Simulation summary

| Formula | Symmetry | Method | Result |
|---|---|---|---|
| lanthanum iridium germanide La5IrGe2 | #62 | r2SCAN | mean Bader basin volume (La) 25.6 Å³; mean Bader basin volume (Ir) 34.2 Å³; mean Bader basin volume (Ge) 36.0 Å³ |
| Rh5Zn | Cmmm | r2SCAN | mean Bader basin volume (Rh) 14.4 Å³; mean Bader basin volume (Zn) 10.3 Å³ |
| intermetallic Zr3Rh2Au | #123 | r2SCAN | mean Bader basin volume (Zr) 14.0 Å³; mean Bader basin volume (Rh) 21.8 Å³; mean Bader basin volume (Au) 24.8 Å³ |
| intermetallic MnNi5 | #123 | r2SCAN | mean Bader basin volume (Mn) 10.6 Å³; mean Bader basin volume (Ni) 11.0 Å³ |